| compound | symmetry | functional | result |
|---|---|---|---|
| CsAuUTe$_{3}$ | Cmcm, orthorhombic | r2SCAN+rVV10 shifted to the HSE06 gap | refractive index at long wavelengths 2.80; electronic permittivity 7.82; refractive index at 589 nm 3.31; birefringence at long wavelengths 0.416; birefringence at 589 nm 0.703; onset of direct absorption at 1 per μm 1.68 eV |
| Bi$_{2}$Ge$_{2}$S$_{5}$ | P$\bar{3}$m1, trigonal | r2SCAN+rVV10 | mean electron effective mass 0.27 electron masses |
| Ba3SrCu4 | P3m1 | r2SCAN+rVV10 | volume 34 Å³ per atom |
| V$_{3}$GaC$_{2}$ | P6$_{3}$/mmc, hexagonal | r2SCAN meta-GGA | interband ε2 (3 eV) 22; interband ε2 (5 eV) 13 |
| SrAg$_{2}$Zn$_{2}$ | P4/nmm, tetragonal | r2SCAN meta-GGA | nearest neighbours (Ag–Zn) 2.58 Å; nearest neighbours (Sr–Ag) 3.45 Å |
| Zr$_{5}$Ru$_{4}$Ga | P4/mmm, tetragonal | r2SCAN meta-GGA | formation energy -0.7 eV per atom |
| Hf3RuZn2 | P4/mmm | r2SCAN meta-GGA | reflectance (450 nm) 52 %; reflectance (550 nm) 58 %; reflectance (633 nm) 59 %; reflectance (650 nm) 59 % |
| V$_{3}$MoRu$_{2}$ | P4/mmm, tetragonal | r2SCAN meta-GGA | elastic constant (C11) 432 GPa; elastic constant (C12) 174 GPa; elastic constant (C13) 163 GPa; elastic constant (C33) 428 GPa; elastic constant (C44) 97.3 GPa; elastic constant (C66) 97.7 GPa |